Computed values

- Hf1 Pt1 Si1 (space group Pnma, #62): DFT-r2SCAN permittivity at 633 nm (ε1) 11, permittivity at 633 nm (ε2) 23
- Au1 Nb1 Zn1 (space group P4/nmm, #129): DFT-r2SCAN (remark: metallic, and in good metals electrons carry most of the heat) bulk over shear modulus 3.64, longitudinal sound speed 4.14 km/s, transverse sound speed 1.85 km/s, mean sound speed 2.09 km/s, Debye temperature 245 K, minimum lattice thermal conductivity 0.68 W/(m K)
- sulvanite-type Cu3TaS4: DFT-r2SCAN nearest neighbours (Ta–S) 2.31 Å, nearest neighbours (Cu–S) 2.36 Å
- As2 P1 S3 Sc6 (space group C2/m, #12): DFT-r2SCAN mean Bader charge (Sc) 1.67 e, mean Bader charge (As) -1.76 e, mean Bader charge (P) -1.90 e, mean Bader charge (S) -1.54 e
- Ir1 Ru1 Sc1 Ta1 (space group F-43m, #216): DFT-r2SCAN mean Bader basin volume (Sc) 9.2 Å³, mean Bader basin volume (Ta) 13.8 Å³, mean Bader basin volume (Ru) 19.0 Å³, mean Bader basin volume (Ir) 22.4 Å³
- C12H22O4 (space group P-1, #2): r2SCAN+rVV10 hole mass (at 17° from [11−1]) 29 m_e
- Al2 Ga3 Y2 (space group Cmcm, #63): DFT-r2SCAN absorption of a small sphere in water (400 to 700 nm) 11 μm²/μm³, absorption of a small sphere in water (700 to 1350 nm) 4.6 μm²/μm³
- C3 Si3 Ta2 Ti4 (space group C2/c, #15): DFT-r2SCAN wavelength (dip in reflectance) 400 nm, reflectance (dip in reflectance) 44 %
- As1 Hf8 Sb2 (space group C2/m, #12): DFT-r2SCAN states at the Fermi level per eV per atom of its element (Hf 5d) 0.74, states at the Fermi level per eV per atom of its element (Sb 5s) 0.017, states at the Fermi level per eV per atom of its element (Sb 5p) 0.11, states at the Fermi level per eV per atom of its element (As 4s) 0.005, states at the Fermi level per eV per atom of its element (As 4p) 0.18
- B1 Cu2 H2 Li1 O10 P2 (space group C2/c, #15): DFT-r2SCAN energy above hull 8 meV/atom, cohesive energy 4.96 eV/atom, density 3.52 g/cm³ [observed: B1 Cu2 H2 Li1 O10 P2 (monoclinic): density = 3.528 g/cm³ (single crystal, X-ray density)]
- Ag3Sc(AsO4)2 (space group C2/m): DFT-r2SCAN electron density of states mass 0.39 m_e, effective density of conduction states at 300 K 6.2e+18 per cm³, distance to the next conduction band 2.42 eV, hole mass 6.0 m_e, hole density of states mass 9.9 m_e, effective density of valence states at 300 K 7.8e+20 per cm³
- C9H14N2O4Pt (space group P-1, #2): r2SCAN+rVV10 nearest neighbours (N–H) 1.03 Å, nearest neighbours (H–C) 1.09 Å, nearest neighbours (C–O) 1.22 Å, nearest neighbours (N–Pt) 2.03 Å